rev-vdW-DF2//r2SCAN+rVV10 run on Ru(10-10) with a terrace Br coverage of 1.1 nm⁻², etch step *Ru + *Br → RuBr(g) (the Ru is an adatom, and takes Br from the terrace), 0.92 nm² cell (remark: not checked against measurements; its electronic state is in doubt; r2SCAN+rVV10's magnetism here may be an artefact; the open-shell product is less sure) finished: E_des(product) = 6.78 eV
RPBE ΔSCF on r2SCAN+rVV10 geometries run on clean Ta(110), O atom (bonded to H and C, and to 2 Ta of the surface) of intact adsorbed hexafluoroacetylacetone (enol), coverage 0.81 per nm² (remark: its lab check passed, but had no case like this) finished: O 1s binding energy (referenced to the Fermi level, calibrated to one measured line) = 534.16 eV
r2SCAN on HSE06 geometries run on A-La2O3, vacancy–germanium complex (V_O–Ge_La), charge 0, spin 1/2, on the O site with 4 La at a mean 2.39 Å, about Cs symmetry, nucleus: La with 6 O at 2.32 to 2.84 Å, 3.91 Å from the atom with the most spin (remark: this charge is never the stable one) finished: spin-up minus spin-down electron count in the atom's Voronoi cell = 0.080 electrons
r2SCAN+rVV10 run on amorphous InGaZnO4 with 6.9 OH per nm², band of the bend of OH bonded to two Zn (mixed with the bend of OH bonded to Ga and In; the lower in wavenumber of 2 such; one mode per cell) at the reacting site after the step O-SiH3* + H2O → O-SiH2(OH)* + H2 (earlier: SiH3(NiPr2) binds at O-H and loses NiPr2 as HNiPr2), 1.2 nm² cell (remark: not checked against measurements; one small patch, and a learned potential made the glass; the product may have lower forms) finished: per-cell infrared absorption intensity for light polarized normal to the surface = 8.3 km/mol
transition-state theory on r2SCAN+rVV10 run on otherwise H-covered AlN(0001), reaction B(C2H5)3(g) + NH2* → NH(B(C2H5)2)* + C2H6(g) (exchange with a surface group; the two bonds swap partners) at a surface Al atom, H on three top atoms in four, a neighbouring Al bears H, 1.00 nm² cell (remark: not checked against measurements; the surface rearranged as it relaxed) finished: log10(k/s⁻¹) from the adsorbed state at 1100 °C = 8.4, log10(k/s⁻¹) from the adsorbed state at 1350 °C = 9.2, log10(k/s⁻¹) from the adsorbed state at 1600 °C = 9.8
LAK on r2SCAN geometries run on Al_Mg-doped MgZnO2 (Pmc21) at 6.25% site fraction, 1.3×10²¹ Al/cm³, ordered alloy, periodic array of neutral dopants, at the undoped r2SCAN lattice, no spin-orbit coupling (remark: not checked against measurements) finished: EF − EC (rigid-band approximation, undoped host at the same electron concentration) = 1.084 eV, Fermi-level density of states N(EF) for the same number of electrons in rigid host bands = 2.3e+21 per eV per cm³
RPBE//r2SCAN+rVV10 run on α-cristobalite SiO2(101) with 4.9 single silanols per nm², reaction O-H* + SiMe(OMe)3 + H2O → O-SiMe(OMe)2* + MeOH + H2O (first ligand exchange), 1.63 nm² cell (remark: not checked against measurements) finished: binding energy of both co-adsorbed molecules before reaction, negative if bound = -0.30 eV, energy of reaction ΔEr (reactants and products both separated) = -0.05 eV, energy of the separated products relative to the separated reactants for the best site identified = -0.24 eV, ΔE_rxn from separated reactants to products still adsorbed on the surface = -0.29 eV, desorption energy of the two gas-phase products = 0.24 eV
ωB97X-D3(BJ) run on the gas-phase ligand exchange MoO2(acac)2 + SiH2Cl2 → MoO2(acac)Cl + SiH2ClOC(CH3)(CHC(CH3)(O)), acac: acetylacetonate finished: interatomic distance R(Mo-Cl) of the newly created bond in the first product = 2.30 Å, Mayer bond order of the first product's new molybdenum–chlorine bond = 0.99, q_Hirshfeld(Mo) in product 1 = 0.92 e, length of the newly formed Si–O bond in the second product = 1.72 Å, Mayer bond order between the newly bonded Si and O atoms in the second product = 1.38, Hirshfeld charge of the silicon atom in the second product = 0.35 e
RPBE on r2SCAN+rVV10 geometries run on V(001)/P4mm-PbZr0.5Ti0.5O3(001)/V(001) junction in short circuit, 17 cation planes thick, ending in (Zr,Ti)O2, ordered alloy, bcc V strained to fit the film, abrupt single-domain model (remark: the same calculation in HSE06 missed its lab check; the electrode is strained by up to 5.3%; carriers spilled into the film in r2SCAN+rVV10, so barriers and fields reflect a pinned band edge, not the interface; electrons in the film probably pin an interface's barrier) finished: Φn (P pointing away from the interface) = 0.06 eV, φBn at the interface where P points from the film into the electrode = -0.17 eV, hole Schottky barrier height with polarization pointing away from the interface = 2.42 eV, hole barrier Φh at the interface with positive bound polarization charge = 2.65 eV
DFT-r2SCAN run on HfB2 (P6/mmm, #191), aluminum diffusing by the vacancy mechanism, on Hf's site, paired with a vacancy of Hf (remark: this method missed its lab check; may not be converged with the cell's size; an upper bound; a lower path may be missing) finished: extrinsic diffusion activation energy (fixed vacancy concentration) = 5.40 eV
rev-vdW-DF2 run on O migration toward the interior of CoSi2 at its Co/Si-terminated (110) facet, the most weakly bound atom of an adsorbed layer of 4.9 O atoms/nm² (4 per cell), with the others left on the surface, from its most stable site on the surface to that up to 2.15 Å deep (remark: not checked against measurements) finished: overall barrier height excluding zero-point energy = 2.73 eV, ZPE(TS) − ZPE(IS) = -0.02 eV, pre-exponential factor at 300 °C = 5.3e+12 s⁻¹
rev-vdW-DF2 with HSE06 band edges run on rhombohedral BaTiO3, bismuth atom occupying a barium lattice site (Bi_Ba), with the pure elements as reservoirs (remark: not checked against measurements) finished: formation energy for EF in the middle of the band gap = 4.20 eV, energetically most favorable charge state, Fermi level halfway between VBM and CBM = 1 e
ωB97M-V/C-PCM//B3LYP-D4 run on the aqueous cleavage of the Ge-N bond of GeF3-NH2 (a cluster model of the oxidised surface of a nitride of Ge) by HCl, 3 further explicit waters, etchant at 1 mol/L, its parts already together, associative path (remark: this method missed its lab check) finished: product-complex free energy at 25 °C, referenced to the free reactants = -93.3 kJ/mol
RPBE on r2SCAN geometries run on Au (Fm-3m, #225), Y in solid solution (remark: the same calculation in r2SCAN missed its lab check on differences between solutes) finished: equilibrium Ea for diffusion via vacancies, from the ground-state site = 0.84 eV
LAK on r2SCAN geometries run on amorphous Ga-Zn oxide (Ga:Zn = 1:2), O atom (neighbours Ga at 1.82 Å (which has 3 O), Zn at 1.92 Å (4 O), Zn at 1.96 Å (4 O); 3.38 Å from the defect) at an O vacancy holding one H (charge 0; as H on metal; the missing O was bonded to 1 Ga and 2 Zn; nearest metals Zn at 1.7 Å, Ga at 1.9 Å, Zn at 2.3 Å, Zn at 3.2 Å and Zn at 3.4 Å) (remark: a learned potential made the glass; it may ionize in a larger cell; this form is never the stable one in HSE06) finished: site-projected s spin magnetisation (PAW sphere) = 0.006 electrons, α minus β p-electron population in the atom's PAW sphere = 0.066 electrons
LAK on r2SCAN geometries run on In2O3 (amorphous), O atom (bonded to 3 In; 3.58 Å from the defect) at an O vacancy (charge 0; the missing O was bonded to 4 In; nearest metals In at 1.8 Å, In at 1.9 Å, In at 2.2 Å, In at 2.9 Å and In at 3.5 Å) (remark: such values missed their lab check; a learned potential made the glass; it may ionize in a larger cell) finished: NQCC C_Q for ¹⁷O = 4.73 MHz